Computed values

GGA-PBEsol gives neutral antisite Pb on the Ca sublattice in monoclinic PbCaSr₂Se₄ (P2/m) (32-atom supercell, elemental reference states) a formation energy E_f of 3.05 eV. GGA-PBEsol gives a (110)-oriented surface of lautite (CuAsS) (t_film = 3.6 Å) a mean nearest-neighbour distance of 2.168 Å, a slab thickness between the outermost nuclei of 2.963 Å and a min. internuclear distance of 2.131 Å.